Computed values

Within transition-state theory on rev-vdW-DF2//r²SCAN+rVV10, the reaction Ru(EtCp)2 → C14H17Ru* + H* (by C-H scission; Ru(EtCp)2 = bis(ethylcyclopentadienyl)ruthenium) at a full inhibitor layer of ethanol (bound by EtOH + OH* → C2H5O* + H2O; 3.4 per nm²), less one molecule per cell, on OH-terminated a-MoO₃ (4.1 OH/nm²) as a model for molybdenum native oxide (1.46 nm² periodic slab, gas held at 10 Pa) (remark: not checked against measurements; from a constrained structure, not a true saddle; its electronic state is in doubt; one patch of a glass that a learned potential made; with estimated vibrations) is found to have a log10 of the reverse rate constant in s⁻¹ (250 °C) of 0.7.

Within rev-vdW-DF2//r²SCAN+rVV10, bis(cyclopentadienyl)dihydridomolybdenum adsorbed on a full inhibitor layer of acetic acid (bound by AcOH + NH2* → C2H3O2* + NH3; 4.3 per nm²) on NH₂/NH-terminated amorphous Si₃N₄ (4.3 NH₂/nm², 4.3 NH/nm²) (1.16 nm² surface unit cell) (remark: not checked against measurements; one patch of a glass that a learned potential made; the slab has a lower form) is found to have a molecular adsorption energy (negative if bound) of -0.75 eV.

The reaction O-[C6H11]* + Ru(EtCp)2 → O-Ru(EtCp)* + [C6H11]EtCp (Ru(EtCp)2 = bis(ethylcyclopentadienyl)ruthenium) at a full inhibitor layer of 3-hexyne (bound by hexyne + H* → C6H11*; 3.1 per nm²), less one molecule per cell, on TiN(111) with a full monolayer of O at the next-layer N lattice sites and 1/3 ML H bonded to O (1.62 nm² surface unit cell) was studied in rev-vdW-DF2//r²SCAN+rVV10 (remark: not checked against measurements; a surface atom is drawn up, over an unknown barrier; from a constrained structure, not a true saddle; other bonds change too), where its transition-state energy (relative to the separated reactants) equals 5.00 eV and its activation barrier (from the adsorbed state) equals 5.50 eV.

The reaction O-H* + HfCl4 → O-HfCl3* + HCl at a full inhibitor layer of benzoic acid (bound by PhCOOH + OH* → C7H5O2* + H2O; 3.4 per nm²), less one molecule per cell, on a-SiO₂ with a surface OH coverage of 4.1 per nm² (1.45 nm² periodic slab, gas held at 10 Pa) was studied in transition-state theory on HSE06-D3(BJ)//r²SCAN+rVV10 (remark: not checked against measurements; one patch of a glass that a learned potential made; the slab has a lower form; with estimated vibrations), where its Arrhenius activation energy of the reaction from the adsorbed state (250 °C) equals 1.15 eV, its log10 of the rate constant of the reaction from the adsorbed state in s⁻¹ (250 °C) equals 2.1, its log10 of the reverse rate constant in s⁻¹ (250 °C) equals 12.2 and its log10 of the reaction probability per collision (250 °C) equals -1.0.

The initial uptake of bis(ethylcyclopentadienyl)ruthenium with no inhibitor on bare tetragonal W2N(001), of the β-Mo2N type versus methylated amorphous SiO2 (a model of SiOCH), with 2.8 Si-CH3 and 1.4 OH per nm² (under 10 Pa of precursor) was studied in transition-state theory on rev-vdW-DF2//r²SCAN+rVV10 (no better than guessing on published processes) (remark: this method missed its lab check on sticking probabilities; first steps on ideal surfaces, not a film's selectivity; one patch of a glass that a learned potential made; the slab has a lower form; the slab may have a lower form; this approach missed its lab check on selectivity; uptake on SiOCH may be too high; uptake on W2N(001) may be too high), where its log10 of the uptake rate on W2N(001) over that on SiOCH (250 °C) equals 17.8 and its log10 of the uptake rate on W2N(001) over that on SiOCH (350 °C) equals 15.0.

The reaction [C2H5O]* + Hf(NEtMe)4 → NEtMe* + [C2H5O]Hf(NEtMe)3 (Hf(NEtMe)4 = tetrakis(ethylmethylamido)hafnium) at a full inhibitor layer of ethanol (bound by EtOH + OH* → C2H5O* + H2O; 5.9 per nm²) on amorphous HfO2 with 6.7 OH per nm² (1.19 nm² cell, gas at 10 Pa) was studied in transition-state theory on optB88-vdW//r²SCAN+rVV10 (remark: not checked against measurements; from a constrained structure, not a true saddle; one patch of a glass that a learned potential made; with estimated vibrations), where its log10 of the reverse rate constant in s⁻¹ (250 °C) equals -8.8 and its log10 of the reaction probability per collision (250 °C) equals -28.2.

Within transition-state theory on rev-vdW-DF2//r²SCAN+rVV10, HfCl4 adsorbed on a full inhibitor layer of phenol (bound by phenol → C6H5O* + ½ H2; 2.7 per nm²) on bare W(110) (1.48 nm² cell) (remark: not checked against measurements; with estimated vibrations) is found to have a Arrhenius activation energy of molecular desorption (250 °C) of 0.55 eV, a log10 of the rate constant of molecular desorption in s⁻¹ (150 °C) of 11.3 and a log10 of the rate constant of molecular desorption in s⁻¹ (250 °C) of 12.5.

RuO4 adsorbed on a full inhibitor layer of butyltrihydroxysilane (bound by Si(nBu)(OH)3 → SiC4H11O3* + ½ H2; 5.4 per nm²) on bare Cu(111) slab (1.48 nm² surface unit cell) was studied in transition-state theory on optB88-vdW//r²SCAN+rVV10 (remark: not checked against measurements; the reference layer relaxed to a lower form; with estimated vibrations), where its Arrhenius activation energy of molecular desorption (250 °C) equals 0.39 eV, its log10 of the rate constant of molecular desorption in s⁻¹ (150 °C) equals 10.8, its log10 of the rate constant of molecular desorption in s⁻¹ (250 °C) equals 11.7 and its log10 of the rate constant of molecular desorption in s⁻¹ (350 °C) equals 12.3.

Within r²SCAN+rVV10, tris(acetylacetonato)ruthenium adsorbed on a full inhibitor layer of bis(dimethylamino)dimethylsilane (bound by SiMe2(NMe2)2 → SiC6H17N2* + ½ H2; 1.9 per nm²), less one molecule per cell, on bare Ru(0001) slab (1.57 nm² surface unit cell) (remark: not checked against measurements; it binds more strongly between the inhibitors) is found to have a molecular adsorption energy (negative if bound) of -1.33 eV.

Within transition-state theory on r²SCAN+rVV10, H2 adsorbed on disordered RuO2 layer on Ru(0001), with 3.8 OH per nm² (a model of ruthenium's native oxide), carrying the product of O-H* + MoOF4 → O-MoOF3* + HF (1.57 nm² surface unit cell) (remark: not checked against measurements; one patch of a glass that a learned potential made) is found to have a Arrhenius activation energy of molecular desorption (250 °C) of 0.02 eV, a log10 of the prefactor of molecular desorption in s⁻¹ (250 °C) of 12.7, a log10 of the rate constant of molecular desorption in s⁻¹ (150 °C) of 12.4, a log10 of the rate constant of molecular desorption in s⁻¹ (250 °C) of 12.4, a log10 of the rate constant of molecular desorption in s⁻¹ (350 °C) of 12.5 and a log10 of the rate constant of molecular desorption in s⁻¹ (450 °C) of 12.5.

A full inhibitor layer of aniline (bound by aniline → C6H6N* + H*) on adsorbate-free (111) surface of CoSi₂ whose outermost trilayer is Si-Co-Si (inhibitor coverage 3.6 nm⁻² (molecules), 1.10 nm² cell) was studied in RPBE//r²SCAN+rVV10 (remark: r2SCAN+rVV10 missed its lab check on layers' densities and losses), where its mean reaction energy per molecule equals -0.01 eV.

The reaction Mo(PhEt)2 → C16H19Mo* + H* (by C-H scission; Mo(PhEt)2 = bis(ethylbenzene)molybdenum) on clean TiSi₂(001) with the C54 structure (1.57 nm² periodic slab, gas held at 10 Pa) was studied in transition-state theory on rev-vdW-DF2//r²SCAN+rVV10 (remark: this method missed its lab check on sticking probabilities; a higher saddle may lie on the way; a structure isn't fully relaxed; assumes that the H is carried off; crowded by its periodic images; the adsorbed molecule has a nearly broken bond; the slab has a lower form), where its log10 of the net rate per site in s⁻¹, ignoring competing reactions (150 °C) equals 4.2, its log10 of the net rate per site in s⁻¹, ignoring competing reactions (250 °C) equals 4.1, its log10 of the net rate per site in s⁻¹, ignoring competing reactions (350 °C) equals 4.1 and its log10 of the net rate per site in s⁻¹, ignoring competing reactions (450 °C) equals 4.0.

The reaction Ru(EtCp)2 → C14H17Ru* + H* (by C-H scission, on the surface's metal atoms; Ru(EtCp)2 = bis(ethylcyclopentadienyl)ruthenium) at a full inhibitor layer of butanethiol (bound by BuSH → C4H9S* + ½ H2; 5.0 per nm²), less one molecule per cell, on Mo(110)-(2×1)-O (0.5 ML, threefold hollow sites) (1.82 nm² periodic slab, gas held at 10 Pa) was studied in transition-state theory on rev-vdW-DF2//r²SCAN+rVV10 (remark: not checked against measurements; an unconfirmed saddle; the reference layer relaxed to a lower form; with estimated vibrations), where its Arrhenius activation energy of the reaction from the adsorbed state (250 °C) equals 2.12 eV, its log10 of the rate constant of the reaction from the adsorbed state in s⁻¹ (250 °C) equals -7.0 and its log10 of the reaction probability per collision (250 °C) equals -21.2.

Within r²SCAN+rVV10, the reaction Ru(chd)(CO)2* + H2 → Ru(chd)(CO)2(H2) (which leaves the surface) on amorphous Al2O3 with 7.2 OH per nm², carrying the product of Ru(chd)(CO)3 → Ru(chd)(CO)2* + CO (1.11 nm² cell) (remark: not checked against measurements; one patch of a glass that a learned potential made; the slab has a lower form) is found to have a reaction energy (from the separated reactants to the adsorbed products) of 0.07 eV, a reaction energy (from the separated reactants to the separated products) of 0.87 eV and a desorption energy of the gaseous product of 0.80 eV.

Within r²SCAN+rVV10, the reaction Ru(dmbd)(CO)3 → RuC9H10O3* (in which its C bonds to the surface's O; Ru(dmbd)(CO)3 = tricarbonyl(2,3-dimethylbutadiene)ruthenium) on a-InGaZnO₄ with a surface OH coverage of 6.9 per nm² (1.16 nm² surface unit cell) (remark: one patch of a glass that a learned potential made; the slab has a lower form) is found to have a C-O distance at the transition state (a bond that the reaction forms) of 1.65 Å and a lower bound on the transition state's imaginary frequency of 114 cm-1.

Within transition-state theory on optB88-vdW//r²SCAN+rVV10, bis(dimethylamino)dimethylsilane adsorbed on bare cubic TaN(100), distorted (1.54 nm² cell) (remark: not checked against measurements; a structure isn't fully relaxed; its electronic state is in doubt; the ideal slab's distortion is peculiar to this cell) is found to have a Arrhenius activation energy of molecular desorption (250 °C) of 2.13 eV, a log10 of the rate constant of molecular desorption in s⁻¹ (150 °C) of -3.3, a log10 of the rate constant of molecular desorption in s⁻¹ (250 °C) of 1.6, a log10 of the rate constant of molecular desorption in s⁻¹ (350 °C) of 4.9 and a log10 of the rate constant of molecular desorption in s⁻¹ (450 °C) of 7.2.